First-principles data

Q: What does DFT-PBEsol give for the (001) surface of MoP4 (C2/c) (10.8 Å film)?
A: The density of states within about 0.2 eV of the Fermi energy is 0.299 states/eV per atom.

Task: estimate the PET-MAD-S 1.6 (machine-learned potential) result for monoclinic ZrS₂ (P2₁/c).
Answer: volume 20.9 Å³/atom

Task: estimate the DFT-r2SCAN result for a tetragonal PdPb₂(101) slab (I4/mcm) (11.3 Å slab).
Answer: density of states within about 0.2 eV of the Fermi energy 0.486 states/eV per atom

Task: estimate the PBE0@PBE result for monoclinic Cd₂Zn₂Se₃Te (Cm).
Answer: calculated band gap 1.87 eV

Q: What does MACE-MPA-0 (machine-learned potential) give for an orthorhombic In₂GaSb₃(010) slab (Imm2) (13.8 Å slab)?
A: The surface energy is 0.40 J/m^2.

Q: What does DFT-PBE give for cubic Li₂PtSb (F-43m)?
A: The lattice constant a is 6.355 Å.

Task: estimate the DFT (LDA) result for CoNiIn2 (P4/mmm).
Answer: elastic constant C13 150.2 GPa, elastic constant C33 183.7 GPa, elastic constant C44 86.21 GPa, largest local magnetic moment (spin contribution) 0.428 μB and Poisson's ratio (Voigt–Reuss–Hill average) 0.359

Q: What does DFT (LDA) give for the (10-10) surface of MnPdTe2 (P-3m1) (10.7 Å film)?
A: The net magnetization is 0.88 μB/atom.

Task: estimate the rev-vdW-DF2 result for tetragonal CdTeMoO₆ (P-42₁m).
Answer: average electron effective mass 1.56 m₀

Task: estimate the DFT-PBE result for hexagonal SrAg₄Au (P-6m2).
Answer: volume 22.2 Å³/atom

Q: What does DFT (LDA) give for a sheet of 2H-SnS2 (P-3m1) (5 layers)?
A: The VBM depth below vacuum is 6.74 eV.
Measurements on SnS2 (P-3m1) find an ionisation energy of 6.44 eV (single crystal, 300 K, slight surface contamination, possible band bending, XPS).

Q: What does DFT-PBEsol give for rhombohedral ZrAg (R-3m)?
A: The density of states within about 0.4 eV of the Fermi energy is 0.908 states/eV per atom.

Task: estimate the DFT-PBEsol result for a M'-YTaO₄(010) slab (16.3 Å slab).
Answer: VBM depth below vacuum 7.63 eV

Q: What does PBEsol+D3 give for a cubic LiI(110) slab (Fm-3m) (8.5 Å slab)?
A: The calculated band gap is 3.80 eV.
When bulk LiI (Fm-3m) is measured, the band gap is 5.9 eV.

Q: What does DFT-PBEsol give for Cd at the Ga position (site 2 of 3) in monoclinic Ga₃AsP₂ (P2₁) (1 out of 12)?
A: The ΔE_sub is 1.31 eV.

Task: estimate the DFT-r2SCAN result for a zinc-blende SiC(110) slab (6.2 Å film with H-terminated surfaces).
Answer: VBM depth below vacuum 5.35 eV

Q: What does SCAN give for C at the P position in monoclinic Li₄PH (C2/c) (1 out of 4)?
A: The total magnetic moment per cell is 1 μB and the largest local magnetic moment (spin contribution) is 0.229 μB.

Q: What does DFT-r2SCAN give for a (010) film of InGaAlAs3 (about 10 Å thick ({100} on the underlying tetragonal axes))?
A: The VBM depth below vacuum is 5.31 eV.

Q: What does DFT-PBE give for hexagonal CaZn₂Pd₃ (P6/mmm)?
A: The density of states within about 0.4 eV of the Fermi energy is 0.345 states/eV per atom.

Q: What does HSE06@PBE give for monoclinic Al₆P₂SbAs₃ (Cm)?
A: The calculated band gap is 1.53 eV.

Task: estimate the DFT-PBE result for a rhombohedral ordered Mg₀.₅Zn₀.₅Te(11-20) slab (R3m) (6.6 Å slab) (remark: doubtful: it includes the strain energy of another functional's geometry).
Answer: surface energy 0.34 J/m^2

Task: estimate the rigid-ion Morse (force field) result for an orthorhombic SiO₂(010) slab (Pna2₁) (10.7 Å slab) (remark: doubtful).
Answer: surface energy 2.02 J/m^2
As measured, SiO2 (phase not stated) has a mean surface energy of 0.287 J/m².

Task: estimate the DFT-PBE result for tetragonal Bi₂O₂Te (I4/mmm).
Answer: density of states within about 0.4 eV of the Fermi energy 0.056 states/eV per atom

Task: estimate the HSE06@PBE result for a rhombohedral AgInGe₂O₆(11-20) slab (R-3) (5.2 Å slab).
Answer: VBM depth below vacuum 6.97 eV

Q: What does DFT-PBE give for tetragonal VCoNiSi₆ (I4mm)?
A: The density of states within about 0.2 eV of the Fermi energy is 0.319 states/eV per atom.

Q: What does HSE06@PBE give for a two-dimensional crystal of monoclinic WMo₂S₃Se₃ (Cm) (number of layers: 2) (remark: doubtful)?
A: The VBM depth below vacuum is 5.50 eV.

Q: What does DFT-PBEsol give for orthorhombic ordered In₀.₂₅Ga₀.₇₅Sb (Pmm2)?
A: The volume is 30.6 Å³/atom.

Task: estimate the DFT-r2SCAN result for a neutral W vacancy (site 3 of 3) in W3Mo2N5 (Cm) (30-atom cell).
Answer: density of states within about 0.4 eV of the Fermi energy 0.434 states/eV per atom

Task: estimate the PBE+D3 result for SrCeO3 (P3m1).
Answer: volume 15.4 Å³/atom

Q: What does HSE06@PBE give for MgGeAs2 (Pna21)?
A: The calculated lowest direct bandgap is 1.516 eV.

Q: What does DFT (LDA) give for Al at the Cd position (site 2 of 2) in orthorhombic PbCd₄Se₅ (Imm2) (with 25% aluminum)?
A: The lattice constant a is 4.109 Å, the b-axis lattice constant is 22.91 Å, the c lattice constant is 5.780 Å, the ⟨dNN⟩ (dopant site, 4-fold coordination) is 2.418 Å and the volumetric strain based on volume per atom is -6.830 %.

Q: What does DFT-PBE give for monoclinic MgZn₅GaAl₃O₁₂ (Cm)?
A: The average distance between Zn and its 4 nearest neighbours is 1.976 Å and the average distance between Mg and its 4 nearest neighbours is 1.960 Å.